| formula | symmetry | functional | E_form [eV per atom] |
|---|---|---|---|
| TaRhGe | Pnma | r²SCAN | -0.59 |
| AlAsO3 | Pnma | HSE06 | -1.91 |
| Sc₆ZnTe₂ | P-62m | r2SCAN+rVV10 | -0.72 |
| RbTaB₂O₆ | Pmn2₁ | r²SCAN | -2.78 |
| V₇₂AlGe₂₃N₂₄ | Fmm2 | r²SCAN | -0.80 |
| SrGe3S4 | Pm | r2SCAN+rVV10 | -0.80 |
| Mg₁₄CdSn | P-6m2 | r²SCAN | -0.04 |
| Bi₇FeSb₂₄Se₄₈ | Cm | r2SCAN+rVV10 | -0.29 |